When IrCu2Al3 in Fmm2 is calculated with GGA-PBE, the density of states within about 0.2 eV of the Fermi level is 0.381 states/eV per atom.
When Ba2FeNbO6 (barium ferroniobate) in Amm2 ((001)-plane biaxial strain: -0.5%) is calculated with GGA-PBE, the density of states within about 0.2 eV of the Fermi level is 0.237 states/eV per atom, the spin polarisation near the Fermi level is -54.17 %, the largest spin moment on one atom is 3.565 μB, the energy relative to the unstrained cell is 0.652 meV/atom and the mean in-plane stress, positive in tension is -1.205 GPa.
When Mg2AgCd in Fm-3m is calculated with GGA-PBEsol, the density of states within about 0.2 eV of the Fermi level is 0.271 states/eV per atom and the mean Fermi velocity is 12.91 10⁵ m/s.
We ran LDA+U on ScIn3 in Pm-3m (lattice fixed to that of LaIn3) (remark: doubtful) and found that its density of states within about 0.2 eV of the Fermi level is 0.516 states/eV per atom.
We ran GGA-PBEsol on Fe4Ni in Fmmm ((001)-plane biaxial strain: -2%) and found that its density of states within about 0.2 eV of the Fermi level is 1.050 states/eV per atom, its spin polarisation near the Fermi level is 7.41 %, its largest spin moment on one atom is 2.251 μB, its energy relative to the unstrained cell is 11.45 meV/atom and its mean in-plane stress, positive in tension is -8.607 GPa.
We ran GGA-PBEsol on ordered NiGe0.5Si0.5 in P2_1/m (+2.4% (001) biaxial strain, out-of-plane dimension fixed) and found that its density of states within about 0.2 eV of the Fermi level is 0.277 states/eV per atom, its energy relative to the unstrained cell is 16.84 meV/atom and its mean in-plane stress, positive in tension is 8.540 GPa.
When Co4Pt3Pd in Pmmm (under an applied pressure of 4 GPa) is calculated with GGA-PBEsol, the density of states within about 0.2 eV of the Fermi level is 1.106 states/eV per atom, the spin polarisation near the Fermi level is -62.89 % and the largest spin moment on one atom is 1.806 μB.
When Ag3Pt in Pm-3m (+2.25% (001) biaxial strain, out-of-plane dimension fixed) is calculated with GGA-PBEsol, the density of states within about 0.2 eV of the Fermi level is 0.292 states/eV per atom, the mean Fermi velocity is 8.343 10⁵ m/s, the energy relative to the unstrained cell is 14.05 meV/atom and the mean in-plane stress, positive in tension is 6.200 GPa.